Computed values

* product-complex minimum on the gas-phase potential energy surface for the protolysis TaH3Cl2 + H2 → TaH4Cl + HCl, singlet state: ωB97X-D3(BJ) hydrogen–chlorine distance for the bond that the reaction forms 1.29 Å, H-Cl Mayer bond order (bond formed by the reaction) 0.94
* transition state of the gas-phase protolysis Ti(N(CH3)2)2Cl2 + N2H4 → Ti(N(CH3)2)2(NH2NH)Cl + HCl, singlet PES, step 1/2: ωB97X-D3(BJ) hydrogen–chlorine distance for the bond that the reaction forms 2.07 Å, H-Cl Mayer bond order (bond formed by the reaction) 0.21
* reactant complex (RC) of the protolysis MoO2(CH3O)Cl(g) + CH3OH(g) → MoO2(CH3O)2(g) + HCl(g), singlet state: ωB97X-D3(BJ) hydrogen–chlorine distance for the bond that the reaction forms 2.59 Å, H-Cl Mayer bond order (bond formed by the reaction) 0.00
* the reactant complex of the gas-phase protolysis WO2Cl2 + CH3CH(CH3)OH → WO2(CH3CH(CH3)O)Cl + HCl, singlet: ωB97X-D3(BJ) hydrogen–chlorine distance for the bond that the reaction forms 2.41 Å, H-Cl Mayer bond order (bond formed by the reaction) 0.04
* the reactant complex of the gas-phase protolysis BCl3 + (CH3)3CNH2 → BCl2NHC(CH3)3 + HCl, singlet: ωB97X-D3(BJ) hydrogen–chlorine distance for the bond that the reaction forms 2.57 Å, H-Cl Mayer bond order (bond formed by the reaction) 0.00
* ZrCl3I + HI → ZrCl2I2 + HCl protolysis transition state in the gas phase, on the singlet potential energy surface: ωB97X-D3(BJ) incipient H–Cl bond distance 1.61 Å, Mayer bond order (MBO) of the H–Cl bond being formed 0.37
* reactant complex of the gas-phase protolysis NiCl2 + (CH3)3CNH2 → Ni((CH3)3CNH)Cl + HCl, S = 1: ωB97X-D3(BJ) hydrogen–chlorine distance for the bond that the reaction forms 2.88 Å, H-Cl Mayer bond order (bond formed by the reaction) 0.03
* transition state for the protolysis reaction SnCl4 + CH3CH(CH3)OH → Sn(CH3CH(CH3)O)Cl3 + HCl in the gas phase, on the singlet potential energy surface: ωB97X-D3(BJ) incipient H–Cl bond distance 1.44 Å, Mayer bond order (MBO) of the H–Cl bond being formed 0.66
* Ti(OH)Cl3 + H2O → Ti(OH)2Cl2 + HCl protolysis transition state in the gas phase, on the singlet potential energy surface: ωB97X-D3(BJ) incipient H–Cl bond distance 1.48 Å, Mayer bond order (MBO) of the H–Cl bond being formed 0.59